Simulation summary

formula & symmetry & system & functional & remark & result \\
\hline
CSi & F-43m & substitutional O on the C site at the C core of a Lomer dislocation, Burgers vector 1/2⟨110⟩, line along ⟨110⟩, glide plane (001), core structure: 5/7 ring, one defect per 12.3 Å of line & DFT-r2SCAN & this method missed its lab check in Si; may be much too strong, as the cell's other dislocations add to the shear; the crystal between the cell's cores is strongly sheared & dislocation binding energy for a Fermi level 0.34 eV above the valence band maximum, positive if attractive 1.17 eV; dislocation binding energy for a Fermi level 1.66 eV above the valence band maximum, positive if attractive 1.76 eV \\
Si & Fd-3m & Zr_Si at the 90° Shockley partial, Burgers vector 1/6⟨112⟩, line along ⟨110⟩, glide plane (111), core structure: glide set, with the single-period reconstruction, one defect per 15.4 Å of line & HSE06 on r²SCAN geometries & the same calculation in r2SCAN missed its lab check & dislocation binding energy for a Fermi level 0.1 eV above the valence band maximum, positive if attractive 2.05 eV; dislocation binding energy for a Fermi level 0.98 eV above the valence band maximum, positive if attractive 2.20 eV \\
InP & F-43m & substitutional Si on the In site at the In core of a Lomer dislocation, Burgers vector 1/2⟨110⟩, line along ⟨110⟩, glide plane (001), core structure: 5/7 ring, one defect per 16.7 Å of line & dielectric-dependent r²SCAN hybrid on r²SCAN geometries & the same calculation in r2SCAN missed its lab check in Si; includes the potential of a charged line, which depends on the cell; the crystal between the cell's cores is strongly sheared & dislocation binding energy of the defect with charge +1, positive if attractive 1.49 eV \\
AsGa & F-43m & Bi_As at the As core of the Frank partial bounding an intrinsic stacking fault, Burgers vector 1/3⟨111⟩, line along ⟨110⟩, fault plane (111), lowest core structure found, one defect per 16.0 Å of line & dielectric-dependent r²SCAN hybrid on r²SCAN geometries & the same calculation in r2SCAN missed its lab check in Si; the clean core has a lower form, which was corrected for & dislocation binding energy of the defect with charge 0, positive if attractive 0.82 eV \\